{"formula": "clean monoclinic ZrO2(-111) surface", "case": "N atom (bonded to 2 C and Sn; one of 2 alike) of intact adsorbed Sn(NMe2)4, areal coverage of 0.75 per square nanometer", "xc": "HSE06 ΔSCF on r²SCAN+rVV10 geometries", "remark": "its lab check passed, but had no case like this", "N 1s core ionization energy (relative to the vacuum level of the surface with no adsorbate, calibrated using one experimental peak) [eV]": 402.34}
{"formula": "bare (0001) β-Si3N4", "case": "surface N atom (bonded to 2 Si, and to Si of the adsorbate; 0.2 Å below the adsorbate-free surface's top heavy atom) beside reacted SiH3(NiPr2) (split into C6H14NSi (on N and Si), H (on Si) and 2 × H (on N)), areal coverage of 0.67 per square nanometer", "xc": "HSE06 ΔSCF on r²SCAN+rVV10 geometries", "remark": "its lab check passed, but had no case like this; the surface is metastable, as it has a lower form; other products may be lower", "N 1s core ionization energy (relative to the vacuum level of the surface with no adsorbate, calibrated using one experimental peak) [eV]": 402.82, "N 1s BE shift from the substrate signal [eV]": 0.16}
{"formula": "bare AlN(10-10) surface", "case": "N atom (in C2H8NSi; bonded to 2 C and Si, and to Al of the surface) of reacted SiH3(NMe2) (split into C2H8NSi (on Al and N) and H (on Al)), areal coverage of 1.08 per square nanometer", "xc": "HSE06 ΔSCF on r²SCAN+rVV10 geometries", "remark": "its lab check passed, but had no case like this; other products may be lower", "N 1s core ionization energy (relative to the vacuum level of the surface with no adsorbate, calibrated using one experimental peak) [eV]": 404.88, "N 1s BE shift from the substrate signal [eV]": 3.76}
{"formula": "monoclinic HfO2(-111) hydroxylated to 2.3 bridged and 2.3 terminal OH groups/nm²", "case": "N atom (in C9H23HfN3; bonded to 2 C and Hf, and to Hf of the surface; one of 2 alike) of the adsorbed product of the step O-Hf(NEtMe)3* + O → O-Hf(NEtMe)2(NMeCHMe)* + OH (earlier: Hf(NEtMe)4 binds at O-H and loses NEtMe as HNEtMe), areal coverage of 0.76 per square nanometer", "xc": "PBEsol ΔSCF on r²SCAN+rVV10 geometries", "remark": "its lab check passed, but had no case like this; the product may have lower forms", "N 1s core ionization energy (relative to the vacuum level of the surface with no adsorbate, calibrated using one experimental peak) [eV]": 403.09}
{"formula": "bare Ge(100), with buckled dimers (p(2×2))", "case": "N atom (bonded to 3 C, and to Ge of the surface) of intact adsorbed NMe3, coverage 0.78 per nm²", "xc": "r²SCAN ΔSCF on r²SCAN+rVV10 geometries", "N 1s core ionization energy (relative to the vacuum level of the surface with no adsorbate, calibrated using one experimental peak) [eV]": 405.61}
{"formula": "clean anatase TiO2(101) surface", "case": "N atom (in C6H14N; bonded to 2 C, and to Ti of the surface) of the adsorbed product of the step SiH3* → SiH2* + H* (earlier: SiH3(NiPr2) dissociates at its bond to NiPr2), areal coverage of 0.86 per square nanometer", "xc": "r²SCAN ΔSCF on r²SCAN+rVV10 geometries", "remark": "its lab check passed, but had no case like this; the product may have lower forms", "N 1s core ionization energy (relative to the vacuum level of the surface with no adsorbate, calibrated using one experimental peak) [eV]": 402.64}
{"formula": "α-cristobalite SiO2(101) with 4.9 Q³ silanols/nm²", "case": "N atom (in CuH3N2; bonded to 2 H and N; donating an H bond to O) of the adsorbed product of the step O-Cu(hfac)* + N2H4 → O-Cu(NHNH2)* + Hhfac (earlier: Cu(hfac)2 binds at O-H and loses hfac as Hhfac), areal coverage of 0.61 per square nanometer", "xc": "PBEsol ΔSCF on r²SCAN+rVV10 geometries", "remark": "its lab check passed, but had no case like this; the product may have lower forms", "N 1s core ionization energy (relative to the vacuum level of the surface with no adsorbate, calibrated using one experimental peak) [eV]": 406.26}
{"formula": "clean NiSi(010) slab (Miller indices referred to the Pnma cell with b shortest)", "case": "N atom (bonded to 2 C and Hf, and to Si of the surface; one of 2 alike) of intact adsorbed Hf(NEtMe)4, areal coverage of 0.44 per square nanometer", "xc": "RPBE ΔSCF on r²SCAN+rVV10 geometries", "remark": "its lab check passed, but had no case like this; the thin slab distorts; the surface is metastable, as it has a lower form", "N 1s core-level binding energy (CLBE, Fermi-level reference, aligned to one measured peak) [eV]": 399.41}
{"formula": "clean c-TaN(100) with a distorted structure", "case": "surface N atom (bonded to 5 Ta, and to Mo of the adsorbate; 0.6 Å below the adsorbate-free surface's top heavy atom) beside reacted MoOCl4 (split into Cl4Mo (on N and Ta) and O (on Ta)), areal coverage of 0.65 per square nanometer", "xc": "r²SCAN ΔSCF on r²SCAN+rVV10 geometries", "remark": "its lab check passed, but had no case like this; the thin slab distorts; the surface is metastable, as it has a lower form; the slab is probably too thin, so it may be 0.4 eV off; other products may be lower", "N 1s core-level binding energy (CLBE, Fermi-level reference, aligned to one measured peak) [eV]": 398.08, "N 1s BE shift from the substrate signal [eV]": -0.34, "N 1s CLS in the initial-state approximation, relative to the substrate peak [eV]": -0.43, "final-state contribution to the N 1s core-level shift relative to the substrate peak [eV]": 0.09}
{"formula": "hydroxylated (0001) slab of hexagonal La2O3 (OH coverage: 10.0 nm⁻²)", "case": "N atom (in C8H24N4Ta; bonded to 2 C and Ta; accepting an H bond from O; one of 4 alike) of the adsorbed product of the step O-H* + Ta(NMe2)5 → O-Ta(NMe2)4* + HNMe2, areal coverage of 0.83 per square nanometer", "xc": "r²SCAN ΔSCF on r²SCAN+rVV10 geometries", "remark": "its lab check passed, but had no case like this; one of several forms of this termination; the surface is metastable, as it has a lower form; the product may have lower forms; a little less sure, as it converged slowly", "N 1s core ionization energy (relative to the vacuum level of the surface with no adsorbate, calibrated using one experimental peak) [eV]": 401.25}
{"formula": "Hf0.5Zr0.5O2 (orthorhombic, (100) orientation) on SiO2 (amorphous)", "case": "added N atom (bonded to 1 Zr at 1.95 Å and 2 Hf at 2.00 to 2.59 Å; 0.8 Å into the orthorhombic Hf0.5Zr0.5O2 from the interface) at an O vacancy with added N (charge -1; 0.8 Å into the orthorhombic Hf0.5Zr0.5O2 from the interface) in a stack", "xc": "HSE06 ΔSCF", "remark": "atoms' shifts narrowly missed their lab check; one small model of the interface; the alloy is an ordered stand-in", "core-level N 1s binding energy (from the valence band maximum of orthorhombic Hf0.5Zr0.5O2, calibrated to one measured line) [eV]": 391.80}
{"formula": "bare C54-phase TiSi2(001)", "case": "N atom (in C9H17N2Zr; bonded to 2 C and Zr, and to Ti of the surface) of reacted ZrCp(NMe2)3 (split into C9H17N2Zr (on Si and Ti) and C2H6N (on Ti)), areal coverage of 0.64 per square nanometer", "xc": "PBEsol ΔSCF on r²SCAN+rVV10 geometries", "remark": "its lab check passed, but had no case like this; the thin slab distorts; the surface is metastable, as it has a lower form; other products may be lower", "N 1s core-level binding energy (CLBE, Fermi-level reference, aligned to one measured peak) [eV]": 398.54}
{"formula": "bare W(110) slab", "case": "N atom (bonded to 3 F, and to W of the surface) of intact adsorbed NF3, areal coverage of 0.88 per square nanometer", "xc": "r²SCAN ΔSCF on r²SCAN+rVV10 geometries", "remark": "its lab check passed, but had no case like this; at best metastable, as a reacted form is lower", "N 1s core-level binding energy (CLBE, Fermi-level reference, aligned to one measured peak) [eV]": 404.97}
{"formula": "bare GaN(10-10) surface", "case": "N atom (in C6H16NSi; bonded to 2 C and Si, and to Ga of the surface) of reacted SiH3(NiPr2) (split into C6H16NSi (on Ga and N) and H (on Ga)), areal coverage of 1.01 per square nanometer", "xc": "HSE06 ΔSCF on r²SCAN+rVV10 geometries", "remark": "its lab check passed, but had no case like this; other products may be lower", "N 1s core ionization energy (relative to the vacuum level of the surface with no adsorbate, calibrated using one experimental peak) [eV]": 404.46, "N 1s BE shift from the substrate signal [eV]": 2.67}
{"formula": "TiN(111), with a full layer of NH in the places of the next N", "case": "surface N atom (bonded to H and 3 Ti, and to Hf of the adsorbate; donating an H bond to Cl; 0.1 Å above the adsorbate-free surface's top heavy atom; one of 2 alike) beside intact adsorbed HfCl4, coverage 1.08 per nm²", "xc": "PBEsol ΔSCF on r²SCAN+rVV10 geometries", "remark": "its lab check passed, but had no case like this; an idealized termination", "N 1s core-level binding energy (CLBE, Fermi-level reference, aligned to one measured peak) [eV]": 397.04, "N 1s BE shift from the substrate signal [eV]": -0.39}
{"formula": "bare Mo(110) slab", "case": "N atom (bonded to C and Ta, and to Mo of the surface) of intact adsorbed Ta(NtBu)(NEt2)3, areal coverage of 0.65 per square nanometer", "xc": "r²SCAN ΔSCF on r²SCAN+rVV10 geometries", "remark": "its lab check passed, but had no case like this", "N 1s core-level binding energy (CLBE, Fermi-level reference, aligned to one measured peak) [eV]": 396.87}
{"formula": "amorphous InGaZnO4 with a surface OH density of 6.9 nm⁻²", "case": "N atom (in C4H13HfN2O; bonded to 2 C and Hf, and to Ga of the surface) of the adsorbed product of the step O-Hf(NMe2)3* + H2O → O-Hf(NMe2)2(OH)* + HNMe2 (earlier: Hf(NMe2)4 binds at O-H and loses NMe2 as HNMe2), areal coverage of 0.86 per square nanometer", "xc": "HSE06 ΔSCF on r²SCAN+rVV10 geometries", "remark": "its lab check passed, but had no case like this; one small patch, and a learned potential made the glass; the surface is metastable, as it has a lower form; the product may have lower forms", "N 1s core ionization energy (relative to the vacuum level of the surface with no adsorbate, calibrated using one experimental peak) [eV]": 403.76}
{"formula": "bare Cu(111) slab", "case": "N atom (bonded to H and 2 C, and to Cu of the surface) of intact adsorbed HNEt2, areal coverage of 1.14 per square nanometer", "xc": "r²SCAN ΔSCF on r²SCAN+rVV10 geometries", "remark": "its lab check passed, but had no case like this", "N 1s core-level binding energy (CLBE, Fermi-level reference, aligned to one measured peak) [eV]": 399.54}